Simulation summary

According to PBEsol on HSE06 geometries, a Si dangling bond (backed by two Ge and one Si) with added Cl (charge 0; 0.1 Å into the Si0.75Ge0.25 from the Si0.75Ge0.25/SiO2 interface at the channel's lower face; nearest its centre are Cl at 1.0 Å, Si at 1.0 Å and Ge at 2.7 Å) in a stack of HfO2/SiO2/Si0.75Ge0.25(001) (channel strained to Si) (remark: atoms' shifts narrowly missed their lab check; one small model of the interface; the alloy is an ordered stand-in) has an initial-state contribution to the defect-induced Si 2p binding-energy shift of an atom 3.8 Å from the defect's center of 0.06 eV, an initial-state contribution to the defect-induced O 1s binding-energy shift of an atom 3.9 Å from the defect's center of -0.06 eV, an initial-state O 1s core-electron binding energy shift (ΔCEBE) induced by the defect on one atom lying 4.1 Å from its centre, the lower in value of 2 classes at that radius of 0.02 eV, a defect-induced initial-state O 1s binding-energy shift for one atom 4.1 Å from the defect center (higher-valued of 2 site types at that distance) of 0.10 eV, a defect-induced Si 2p XPS binding energy shift in the initial-state approximation, averaged over 2 atoms located 4.3 Å from the center of the defect of 0.01 eV and an initial-state contribution to the defect-induced Si 2p binding-energy shift of an atom 4.4 Å from the defect's center of 0.00 eV.
At the PBEsol on HSE06 geometries level, an N vacancy (charge +1; 4.3 Å into the amorphous Si3N4 from the interface; nearest its centre are Si at 1.6 Å, Si at 1.7 Å and Si at 2.6 Å) in a stack of Si3N4 on Si(001) (remark: atoms' shifts narrowly missed their lab check; one small model of the interface) shows a defect-induced initial-state Si 2p binding-energy shift for one atom 3.3 Å from the defect center (higher-valued of 2 site types at that distance) of 0.77 eV, an initial-state Si 2p core-electron binding energy shift (ΔCEBE) induced by the defect on one atom lying 3.6 Å from its centre, the lower in value of 2 classes at that radius of 0.18 eV, a defect-induced initial-state Si 2p binding-energy shift for one atom 3.6 Å from the defect center (higher-valued of 2 site types at that distance) of 0.33 eV and an initial-state contribution to the defect-induced N 1s binding-energy shift of an atom 3.6 Å from the defect's center of 1.24 eV.
At the PBEsol on HSE06 geometries level, a Si vacancy (charge +2; 2.1 Å into the Si from the interface; nearest its centre are Si at 0.8 Å, O at 1.1 Å and O at 2.3 Å) in a stack of SiO2 on silicon(001) strained 1.5% in biaxial tension (remark: atoms' shifts narrowly missed their lab check; one small model of the interface; atoms move off their sites) shows an initial-state Si 2p core-electron binding energy shift (ΔCEBE) induced by the defect on one atom lying 3.6 Å from its centre, the lower in value of 2 classes at that radius of 0.65 eV, a defect-induced initial-state Si 2p binding-energy shift for one atom 3.6 Å from the defect center (higher-valued of 2 site types at that distance) of 0.71 eV, a defect-induced Si 2p XPS binding energy shift in the initial-state approximation, averaged over 2 atoms located 3.8 Å from the center of the defect of 0.55 eV, an initial-state Si 2p core-electron binding energy shift (ΔCEBE) induced by the defect on one atom lying 3.9 Å from its centre, the lower in value of 2 classes at that radius of 0.51 eV, a defect-induced initial-state Si 2p binding-energy shift for one atom 3.9 Å from the defect center (higher-valued of 2 site types at that distance) of 0.75 eV and an initial-state contribution to the defect-induced Si 2p binding-energy shift of an atom 4.0 Å from the defect's center of 0.61 eV.
According to PBEsol on HSE06+D3(BJ) geometries, an O vacancy (charge 0; 7.6 Å into the amorphous SiO2 from the interface; nearest its centre are Si at 1.4 Å, Si at 1.4 Å and O at 2.3 Å) in a stack of a-SiO2/1L-MoS2 heterostructure (remark: atoms' shifts narrowly missed their lab check; one small model of the interface) has an initial-state contribution to the defect-induced Si 2p binding-energy shift of an atom 3.9 Å from the defect's center of -0.04 eV and an initial-state contribution to the defect-induced Si 2p binding-energy shift of an atom 4.0 Å from the defect's center of -0.03 eV.
At the PBEsol on HSE06 geometries level, an O vacancy (charge 0; 0.3 Å into the amorphous Si3N4 from the interface; nearest its centre are Si at 1.2 Å, Si at 1.5 Å and O at 2.0 Å) in a stack of SiO2 over Si3N4 (remark: atoms' shifts narrowly missed their lab check; one small model of the interface) shows an initial-state contribution to the defect-induced Si 2p binding-energy shift of an atom 1.2 Å from the defect's center of -0.20 eV, an initial-state contribution to the defect-induced Si 2p binding-energy shift of an atom 1.5 Å from the defect's center of -0.13 eV, an initial-state contribution to the defect-induced O 1s binding-energy shift of an atom 2.0 Å from the defect's center of 0.11 eV, an initial-state contribution to the defect-induced O 1s binding-energy shift of an atom 2.5 Å from the defect's center of 0.02 eV, an initial-state contribution to the defect-induced N 1s binding-energy shift of an atom 2.5 Å from the defect's center of 0.04 eV and an initial-state contribution to the defect-induced N 1s binding-energy shift of an atom 2.6 Å from the defect's center of -0.18 eV.
At the PBEsol on HSE06 geometries level, an O vacancy (charge 0; 0.6 Å into the amorphous SiO2 from the interface at the C face (000-1) of 4H-SiC; nearest its centre are Si at 1.0 Å, C at 1.2 Å and O at 1.8 Å) in a stack of nitrided SiO2 on the polar faces of 4H-SiC (remark: atoms' shifts narrowly missed their lab check; one small model of the interface; a lower structure may be missing) shows an initial-state contribution to the defect-induced Si 2p binding-energy shift of an atom 2.6 Å from the defect's center of 0.15 eV, an initial-state contribution to the defect-induced Si 2p binding-energy shift of an atom 2.9 Å from the defect's center of 0.12 eV, an initial-state contribution to the defect-induced Si 2p binding-energy shift of an atom 3.1 Å from the defect's center of 0.10 eV, a defect-induced N 1s XPS binding energy shift in the initial-state approximation, averaged over 2 atoms located 3.1 Å from the center of the defect of 0.04 eV, an initial-state contribution to the defect-induced O 1s binding-energy shift of an atom 3.3 Å from the defect's center of -0.05 eV and an initial-state contribution to the defect-induced N 1s binding-energy shift of an atom 3.4 Å from the defect's center of 0.03 eV.
According to PBEsol on HSE06 geometries, a Si dangling bond (backed by two Si and one Ge, a model of the Pb1 centre) (charge 0; spin moment 1 μB; 1.0 Å into the Si0.5Ge0.5 from the interface; nearest its centre are Si at 0.0 Å, Si at 2.3 Å and Si at 2.3 Å) in a stack of SiO2 on Si0.5Ge0.5(001) strained to Si (remark: atoms' shifts narrowly missed their lab check; one small model of the interface; the alloy is an ordered stand-in) has an initial-state contribution to the defect-induced Si 2p binding-energy shift of an atom 0.0 Å from the defect's center of 0.18 eV, a defect-induced Si 2p XPS binding energy shift in the initial-state approximation, averaged over 2 atoms located 2.3 Å from the center of the defect of 0.03 eV, an initial-state contribution to the defect-induced Ge 2p binding-energy shift of an atom 2.4 Å from the defect's center of 0.03 eV, a mean initial-state O 1s core-electron binding energy shift (ΔCEBE) induced by the defect on 2 atoms lying 3.3 Å from its centre, the lower in value of 2 classes at that radius of -0.04 eV, a defect-induced initial-state O 1s binding-energy shift for one atom 3.3 Å from the defect center (higher-valued of 2 site types at that distance) of 0.04 eV and an initial-state contribution to the defect-induced O 1s binding-energy shift of an atom 3.4 Å from the defect's center of -0.01 eV.
According to PBEsol on HSE06 geometries, interstitial O (charge 0; 0.5 Å into the Si from the interface; nearest its centre are O at 0.0 Å, Si at 1.6 Å and Si at 1.7 Å) in a stack of Si4O5N2/Si(001) (remark: atoms' shifts narrowly missed their lab check; one small model of the interface) has an initial-state contribution to the defect-induced Si 2p binding-energy shift of an atom 3.5 Å from the defect's center of 0.07 eV and a defect-induced Si 2p XPS binding energy shift in the initial-state approximation, averaged over 2 atoms located 3.6 Å from the center of the defect of 0.01 eV.